First-principles data

Compound; Space group; Method; Average DOS within approximately ±0.2 eV of the Fermi level [states/eV per atom]; Mean magnitude of the group velocity on the Fermi surface [10⁵ m/s]
HfIn; Pm-3m; LDA (VWN); 1.297; 3.717